Relaxed structures from a DFT study of an Al vacancy near the interface of Al2O3 on Al0.25Ga0.75N(0001)

They can include metastable forms and reference structures, such as a clean host or a free molecule. Learned potentials proposed many of the starting structures, and made any amorphous part.

A periodic cell (Al141Ga112H8N150O158, charge +2, net moment 1 μB), relaxed in HSE06:
569
Lattice="11.037 11.47 0 -11.92 11.47 0 -0.3357 -0.4538 23.5157" pbc="T T T"
N -8.429 12.354 0.008
N 3.044 12.359 0.019
N -6.347 14.65 0.046
N 2.528 4.007 0.103
N -0.537 4.808 0.093
N -3.645 5.5 0.072
N 0.797 10.098 0.065
N 8.271 13.873 0.143
N 5.13 14.651 0.053
N 2.085 15.469 0.124
N -0.975 16.263 0.12
N -4.084 16.964 0.076
N 0.357 21.557 0.073
N 0.351 1.682 0.203
N 4.707 6.295 0.201
N -4.563 8.596 0.193
N 6.912 8.593 0.19
N -0.09 13.155 0.205
N -3.203 13.869 0.159
N 4.264 17.761 0.212
N 1.731 7.093 0.272
N -1.444 7.854 0.324
N -7.534 9.328 0.256
N 3.943 9.334 0.254
N -2.369 10.926 0.331
N 9.106 10.921 0.338
N -5.389 11.633 0.324
N 6.083 11.636 0.319
N 1.291 18.547 0.286
N -1.886 19.31 0.331
Ga -1.017 3.026 0.706
Ga -8.907 10.624 0.739
Al -6.747 12.93 0.718
Al 4.722 12.933 0.725
Ga 1.736 13.649 0.721
Ga -9.728 13.658 0.681
Ga -4.577 15.187 0.684
Ga 6.896 15.196 0.676
Ga 1.216 5.267 0.77
Ga -1.915 6.013 0.79
Ga -4.947 6.768 0.779
Al 3.482 7.579 0.837
Ga 0.349 8.361 0.844
Ga 2.56 10.628 0.754
Ga -0.528 11.343 0.806
Ga -1.45 14.474 0.75
Ga -7.602 15.94 0.75
Ga 3.873 15.935 0.767
Ga 0.775 16.717 0.803
Ga -2.356 17.462 0.804
Ga -5.39 18.231 0.775
Al 3.043 19.043 0.847
Ga -0.091 19.808 0.837
Ga -0.97 22.803 0.787
Ga -2.817 9.099 0.896
Ga 8.654 9.081 0.884
Al -5.817 9.837 0.861
Al 5.656 9.838 0.857
Al -3.642 12.19 0.882
Al 7.825 12.198 0.86
N -0.98 2.994 2.668
N 4.312 4.496 2.716
N 1.234 5.316 2.732
N -4.965 6.801 2.74
N 6.513 6.796 2.738
N 3.394 7.566 2.729
N 5.654 9.894 2.749
N -8.927 10.668 2.714
N 2.544 10.672 2.721
N 7.784 12.164 2.75
N -6.759 12.865 2.671
N 4.721 12.869 2.678
N 1.703 13.64 2.702
N -9.758 13.652 2.665
N -1.415 14.439 2.708
N -4.533 15.194 2.691
N 6.951 15.202 2.688
N 3.868 15.962 2.734
N 2.949 19.031 2.741
N -1.878 6.027 2.751
N 0.384 8.316 2.789
N -2.763 9.096 2.817
N 8.71 9.077 2.813
N -5.828 9.893 2.754
N -0.54 11.374 2.752
N 10.938 11.365 2.767
N -3.691 12.153 2.764
N 0.791 16.767 2.763
N -2.317 17.478 2.766
N -0.057 19.763 2.791
Ga 0.368 1.742 3.22
Ga 2.545 4 3.303
Ga -0.533 4.775 3.339
Ga -3.652 5.51 3.347
Ga 4.741 6.286 3.341
Ga -7.609 9.361 3.342
Ga 3.856 9.371 3.338
Ga 9.112 10.878 3.313
Al -5.427 11.657 3.335
Al 6.042 11.657 3.327
Al -8.482 12.405 3.309
Al 2.991 12.403 3.331
Ga 8.286 13.96 3.324
Ga -6.292 14.666 3.309
Ga 5.193 14.668 3.315
Ga 2.104 15.441 3.341
Ga 4.308 17.752 3.349
Ga 0.388 21.554 3.33
Al 1.675 7.058 3.357
Ga -1.417 7.816 3.373
Ga -4.53 8.58 3.4
Ga 6.931 8.57 3.395
Ga 0.8 10.123 3.392
Ga -2.324 10.893 3.39
Ga -0.085 13.168 3.351
Ga -3.195 13.944 3.35
Ga -0.978 16.209 3.376
Ga -4.1 16.966 3.351
Al 1.239 18.501 3.37
Ga -1.863 19.262 3.37
N 0.312 1.743 5.19
N -5.424 11.655 5.243
N 6.085 11.651 5.237
N -8.548 12.368 5.244
N -2.673 2.475 5.306
N 2.528 3.993 5.264
N -0.546 4.722 5.306
N -3.663 5.543 5.309
N -6.687 6.315 5.314
N 4.781 6.311 5.306
N 1.661 7.051 5.259
N -1.448 7.841 5.33
N -7.659 9.392 5.305
N 3.838 9.393 5.295
N -10.668 10.121 5.338
N 0.819 10.135 5.341
N -2.319 10.842 5.348
N 9.156 10.833 5.331
N 2.964 12.371 5.253
N -0.135 13.194 5.313
N -3.151 13.944 5.315
N -6.297 14.682 5.276
N 5.219 14.686 5.283
N 2.107 15.444 5.3
N -0.999 16.172 5.342
N -4.119 17.007 5.312
N 1.216 18.505 5.278
N -1.891 19.301 5.333
N -4.499 8.563 5.356
N 6.982 8.557 5.356
Ga -0.102 -0.056 5.503
Ga 2.074 2.217 5.839
Al -0.942 2.976 5.843
Ga -4.047 3.738 5.912
Ga 4.303 4.506 5.878
Ga 1.22 5.282 5.928
Ga -1.871 6.032 5.91
Al -4.946 6.804 5.906
Al 6.516 6.793 5.898
Ga -8.051 7.576 5.91
Ga 3.423 7.589 5.906
Ga 0.342 8.339 5.929
Al -2.749 9.087 5.927
Al 8.725 9.062 5.907
Ga -5.85 9.869 5.901
Ga 5.624 9.868 5.902
Al -8.939 10.636 5.906
Al 2.545 10.636 5.919
Ga -3.65 12.15 5.922
Ga 7.835 12.165 5.892
Ga -6.77 12.904 5.895
Ga 4.729 12.905 5.888
Ga 1.649 13.659 5.941
Al -1.427 14.421 5.944
Ga -4.522 15.194 5.912
Ga 3.884 15.973 5.888
Ga 0.777 16.707 5.939
Ga -2.327 17.477 5.917
Ga -0.108 19.775 5.92
Ga -0.542 11.392 5.959
N 1.744 2.293 7.841
N -0.694 2.839 7.786
N 4.205 4.464 7.822
N -4.93 6.793 7.797
N 6.511 6.778 7.79
N -2.727 9.089 7.825
N 8.752 9.069 7.812
N -5.897 9.878 7.849
N -8.957 10.611 7.824
N 2.567 10.612 7.822
N 4.728 12.923 7.842
N 3.857 15.954 7.832
N -3.94 3.662 7.868
N 1.254 5.287 7.902
N -1.832 5.979 7.855
N -8.052 7.622 7.87
N 3.436 7.63 7.861
N 0.343 8.331 7.879
N 5.594 9.881 7.856
N -0.516 11.423 7.917
N -3.677 12.172 7.882
N 7.877 12.172 7.863
N -6.882 12.917 7.851
N 1.615 13.692 7.92
N -1.438 14.368 7.857
N -4.519 15.153 7.868
N 0.81 16.67 7.92
N -2.313 17.468 7.864
N -0.108 19.76 7.882
N 0.365 1.861 8.005
Ga -6.703 6.289 8.415
Ga 4.723 6.276 8.413
Ga -4.512 8.614 8.438
Ga 6.906 8.566 8.439
Ga -6.338 14.698 8.441
Ga 5.235 14.702 8.436
Al -2.613 2.409 8.479
Al 2.49 4.012 8.491
Ga -0.505 4.738 8.525
Ga -3.609 5.513 8.472
Ga 1.68 7.092 8.512
Ga -1.415 7.787 8.505
Al -7.584 9.367 8.468
Al 3.851 9.382 8.466
Ga 0.799 10.107 8.534
Ga -2.302 10.885 8.499
Ga -5.47 11.675 8.499
Ga 6.023 11.67 8.507
Ga -8.661 12.412 8.536
Ga 2.952 12.393 8.508
Al -0.119 13.157 8.543
Al -3.192 13.909 8.46
Al 2.15 15.421 8.48
Ga -1.021 16.167 8.51
Ga -4.096 16.967 8.47
Ga 1.26 18.452 8.514
Ga -1.874 19.221 8.534
Ga 8.88 10.769 8.611
Ga -10.422 9.814 8.7
N -2.662 2.454 10.342
N -6.704 6.277 10.331
N 4.755 6.264 10.33
N -3.153 13.933 10.341
N 2.622 3.958 10.382
N -3.658 5.531 10.416
N -1.417 7.751 10.449
N -4.548 8.7 10.368
N 6.941 8.688 10.365
N -7.641 9.416 10.357
N 3.86 9.412 10.36
N 9.232 10.845 10.436
N -2.273 10.882 10.444
N -6.336 14.736 10.371
N 5.188 14.737 10.365
N 2.224 15.442 10.389
N -4.117 16.995 10.415
N -0.599 4.677 10.473
N 1.691 7.03 10.48
N -10.626 10.008 10.546
N 0.849 10.045 10.497
N -5.488 11.679 10.451
N 6.04 11.675 10.459
N -8.594 12.371 10.475
N 2.937 12.359 10.474
N -0.137 13.149 10.493
N -1.044 16.157 10.478
N 1.25 18.485 10.48
N -1.858 19.206 10.466
N 0.281 1.636 10.835
Ga -4.046 3.707 10.915
Ga 1.229 5.201 10.912
Ga -4.531 15.171 10.916
Ga 0.797 16.646 10.902
Al 4.357 4.546 10.991
Ga 6.489 6.844 10.968
Ga -4.967 6.864 10.964
Ga -7.978 7.588 10.976
Ga 3.492 7.596 10.976
Ga -2.732 9.104 11.001
Ga 8.747 9.063 11.035
Al -5.889 9.911 10.992
Al 5.594 9.904 10.995
Ga -6.823 12.986 11.028
Ga 4.687 12.987 11.028
Al -1.469 14.388 11.048
Al 3.958 16.025 10.985
Ga 2.019 2.216 11.127
Al -0.988 2.901 11.113
Al -8.914 10.613 11.144
Al 2.554 10.599 11.108
Ga -3.656 12.151 11.054
Ga 7.855 12.167 11.08
Ga 1.646 13.691 11.07
Ga -1.932 6.001 11.185
Ga 0.337 8.258 11.151
Ga -0.506 11.284 11.185
Ga -2.392 17.449 11.189
Ga -0.113 19.677 11.205
Ga -11.966 11.32 11.255
H 7.94 12.09 12.608
H -3.649 12.162 12.593
O 1.14 5.009 12.731
O -4.872 7.361 12.722
O 6.604 7.353 12.718
O -6.167 9.917 12.726
O 5.332 9.91 12.729
O -4.586 14.84 12.746
O 6.906 14.813 12.74
O 4.315 16.23 12.747
O 0.724 16.442 12.725
O -7.596 7.479 12.771
O 3.883 7.475 12.772
O -2.402 8.959 12.819
O 4.304 13.493 12.836
O -7.196 16.222 12.751
O -2.85 20.409 12.837
O -1.108 3.06 12.93
O -8.892 10.786 12.917
O 2.593 10.78 12.899
O -7.172 13.477 12.85
O -1.519 14.44 12.869
O -2.474 6.112 13.012
O 0.237 7.881 13.047
O -0.239 10.729 12.987
O 1.441 13.886 12.988
O -2.917 17.572 13.014
O -0.672 22.112 13.015
O 1.926 2.491 13.061
O -0.198 19.305 13.069
Al -3.314 7.652 13.564
Al -6.221 14.847 13.634
Al 5.262 14.847 13.628
Al -3.766 19.1 13.577
Al 0.518 3.567 13.69
Al -6.151 8.305 13.7
Al 5.324 8.294 13.7
Al 0.068 15.015 13.674
Al -2.726 2.881 13.795
Al 3.993 6.036 13.803
Al 0.836 6.385 13.801
Al 4.16 10.741 13.842
Al -3.173 14.32 13.762
Al 3.574 17.509 13.797
Al 0.415 17.811 13.808
Al -7.319 10.752 13.858
Al -0.899 9.196 13.95
Al -8.567 13.624 14.017
Al 2.892 13.624 13.983
Al -1.342 20.63 13.99
Al -10.343 11.125 14.212
Al 1.144 11.147 14.187
O -0.362 5.388 14.628
O -3.213 12.741 14.614
O 8.259 12.749 14.613
O -0.802 16.803 14.596
O 2.413 6.169 14.66
O 1.994 17.622 14.651
Al -2.142 5.719 14.811
O -4.505 8.573 14.753
O 6.973 8.557 14.757
O -6.352 11.872 14.827
O 5.12 11.875 14.811
O 3.729 14.985 14.842
Al -2.575 17.169 14.807
O -6.362 6.791 14.911
O 5.114 6.777 14.908
O -7.23 9.311 14.872
O 4.25 9.307 14.868
O -7.727 14.988 14.863
O -1.889 7.612 14.993
O -8.787 12.123 14.998
O 2.683 12.136 14.978
O -2.307 19.069 14.991
O 0.45 0.788 15.072
O -2.447 3.974 15.098
O 0.75 9.643 15.122
O -1.99 10.199 15.113
O 9.48 10.19 15.128
O 0.017 12.267 15.07
O -5.192 14.376 15.077
O 6.282 14.388 15.075
O -2.882 15.422 15.06
O 0.311 21.09 15.144
Al -1.737 11.919 15.26
Al 9.731 11.914 15.266
O 0.823 3.359 15.427
Al -4.851 12.551 15.443
Al 6.619 12.555 15.435
O 0.418 14.816 15.404
O -3.954 5.863 15.541
O -4.386 17.324 15.525
Al -3.458 9.548 15.84
Al 8.008 9.542 15.849
Al 6.514 7.233 16.011
Al -4.959 7.251 16.012
Al -3.972 4.151 16.202
Al -4.404 15.608 16.187
Al -0.126 4.746 16.349
Al -0.548 16.208 16.333
Al 2.357 6.341 16.433
O -4.188 11.016 16.413
O 7.278 11.013 16.41
Al -7.381 12.217 16.369
Al 4.09 12.219 16.353
Al 1.935 17.813 16.422
Al 0.546 1.934 16.568
Al -7.44 9.028 16.562
Al 4.031 9.026 16.559
Al 0.119 13.4 16.563
Al -7.552 15.324 16.604
Al 3.915 15.32 16.589
O -8.947 8.091 16.741
O 2.516 8.097 16.732
O -1.169 1.294 16.781
O -1.733 5.704 16.842
Al 0.991 9.108 16.775
O -1.599 12.763 16.778
O -2.163 17.159 16.82
O 0.309 17.623 16.841
Al 0.555 20.552 16.79
O 0.75 6.129 16.906
Al -1.837 7.48 16.923
Al -2.271 18.937 16.921
O -3.491 8.185 16.985
O -5.751 12.809 17.042
O 5.722 12.812 17.03
O -3.928 19.638 16.981
O -8.096 13.727 17.139
O 3.378 13.725 17.128
O -6.163 7.945 17.228
O 5.312 7.942 17.222
O -5.974 15.888 17.234
O 5.49 15.883 17.231
O 3.28 5.108 17.298
O -0.67 8.778 17.307
O -7.514 10.656 17.31
O 3.963 10.66 17.297
O 2.83 16.571 17.293
O -1.111 20.239 17.314
O -0.215 3.416 17.576
O -0.634 14.887 17.56
O -2.991 3.71 17.691
O -3.418 15.176 17.673
Al -4.744 11.756 17.937
Al 6.725 11.76 17.931
Al -1.867 2.391 17.963
O -10.409 12.802 18.009
O 1.079 12.802 18.006
Al -2.3 13.856 17.957
O -9.912 9.795 18.371
O 1.57 9.807 18.361
Al -2.402 5.252 18.575
Al -2.835 16.712 18.567
O -3.423 12.578 18.653
O 8.049 12.572 18.654
Al -8.662 13.701 18.814
Al 2.811 13.699 18.802
O -1.753 7.123 18.879
Al -6.412 7.584 18.949
Al 5.066 7.586 18.946
O -2.194 18.574 18.869
Al -1.197 9.215 18.982
Al 5.441 16.018 19.05
Al -1.638 20.683 18.981
O -5.571 10.708 19.094
O 5.904 10.71 19.089
Al -10.398 11.381 19.102
Al 1.082 11.384 19.105
Al -6.028 16.019 19.055
O 2.105 3.591 19.231
Al 2.927 5.223 19.245
O -2.793 10.023 19.23
O 8.686 10.016 19.235
Al -7.389 10.566 19.219
Al 4.085 10.572 19.214
O -0.631 10.928 19.184
O 1.663 15.06 19.226
Al 2.484 16.687 19.249
O -1.074 22.395 19.187
Al 0.274 3.359 19.346
O 4.652 5.923 19.31
O -7.737 8.729 19.278
O 3.743 8.735 19.266
Al -0.162 14.832 19.344
O 4.203 17.391 19.306
O 1.688 6.568 19.368
O 1.235 18.031 19.357
O -0.928 2.06 19.494
O -0.845 4.843 19.53
Al 1.945 8.371 19.528
O -8.525 11.99 19.477
O 2.957 11.996 19.474
O -1.36 13.534 19.485
O -7.136 14.667 19.529
O 4.336 14.668 19.526
O -1.277 16.309 19.513
Al 1.503 19.832 19.534
O -3.963 5.131 19.581
Al -2.071 11.864 19.572
Al 9.403 11.861 19.571
O -4.391 16.588 19.582
Al -0.18 6.583 19.697
Al -4.369 9.606 19.732
Al 7.104 9.609 19.732
Al -0.628 18.041 19.704
O -4.991 8.018 19.818
O 6.489 8.019 19.813
O 0.121 8.437 19.959
O -0.329 19.899 19.969
O -10.339 11.118 21.024
O 1.142 11.126 21.021
O 0.538 3.522 21.223
O 3.042 5.043 21.172
O -7.495 10.526 21.194
O 3.983 10.533 21.194
O -5.215 13.471 21.229
O 6.253 13.464 21.223
O 0.1 14.994 21.228
O 2.594 16.511 21.18
O 2.045 8.592 21.349
O -2.634 12.001 21.297
O 8.839 11.996 21.298
O -9.436 8.581 21.355
O -8.517 13.67 21.427
O 2.962 13.673 21.435
Al -6.702 14.326 21.408
Al 4.769 14.325 21.403
O -6.134 16.148 21.427
O 5.339 16.144 21.43
O -2.564 3.768 21.475
Al -3.904 5.048 21.511
O -0.663 6.302 21.461
O -4.249 9.675 21.505
O 7.224 9.674 21.506
Al -8.736 11.841 21.532
Al 2.739 11.846 21.544
O -2.995 15.235 21.485
Al -4.338 16.511 21.513
O -1.112 17.756 21.468
O -3.469 6.842 21.614
O -6.66 7.553 21.609
O 4.816 7.561 21.603
O -1.46 9.203 21.626
Al 0.471 9.522 21.626
O -3.914 18.31 21.615
O -1.904 20.665 21.642
Al 0.028 20.982 21.624
Al 2.236 3.557 21.727
Al -0.901 4.477 21.677
Al 1.794 15.023 21.75
Al -1.336 15.931 21.71
Al 4.463 5.815 21.845
Al -4.861 7.992 21.758
Al 6.613 7.99 21.752
Al -3.598 13.507 21.775
Al 7.872 13.51 21.758
Al -7.81 8.917 21.898
Al 3.665 8.926 21.9
Al 4.019 17.279 21.856
Al -1.858 7.467 22.01
Al -2.737 10.397 22.025
Al 8.736 10.391 22.024
Al -2.303 18.925 22.015
H 0.005 1.194 22.698
H -0.433 12.68 22.702
H 1.367 6.675 22.769
H -5.693 11.156 22.815
H 5.765 11.161 22.81
H 0.931 18.112 22.782
